DFT results

solid Er(phen)(acac)3, molecular crystal, space group P21/c, 4 formula units per primitive cell; rev-vdW-DF2; mean Er–O bond distance 2.303 angstrom; mean Er–N bond distance 2.512 angstrom; shortest intermolecular oxygen–hydrogen contact distance 2.22 angstrom; shortest intermolecular carbon–hydrogen contact distance 2.56 angstrom; nearest H–H distance between neighbouring molecules 2.24 angstrom; shortest intermolecular erbium–carbon contact distance 4.06 angstrom